DFT results

- monoclinic HfRh2Al5 [No. 8]: PET-OMAD-S (machine-learned potential) formation energy -0.5 eV/atom
- monoclinic CsVAs2S7 [No. 5]: DFT-PBEsol lattice constant a 8.975 Å, lattice constant b 9.730 Å, lattice constant c 6.769 Å, density 3.179 g/cm³, mean distance to the nearest neighbour 2.333 Å, β of the conventional cell 99.52 °
- tetragonal Be2CuInTe4 [No. 121]: DFT-PBEsol electron effective mass 0.32 m_e
- hexagonal SiSn [No. 186], +1% biaxial strain parallel to (0001): GFN1-xTB (tight binding) energy relative to the unstrained cell 1.995 meV/atom, mean in-plane stress, positive in tension 1.155 GPa
- orthorhombic BeCu2SiSe4 [No. 42]: SevenNet-0 (machine-learned potential) volume 20 Å³/atom
- monoclinic Ag2ZnSnS3Te [No. 8], strained +1.5% in shear between [100] and [010]: DFT-r2SCAN theoretical band gap 0.3 eV
- AlSCl [R3m], +1.6% uniaxial strain along [11-20], other dimensions held: r²SCAN+D3(BJ) median energy of the optical transitions 8.513 eV, energy relative to the unstrained cell 1.570 meV/atom, uniaxial stress, positive in tension 1.505 GPa
- cubic IrAg [No. 221]: DFT (LDA) density of states within about 0.2 eV of the Fermi level 1.624 states/eV per atom, mean Fermi velocity 3.523 10⁵ m/s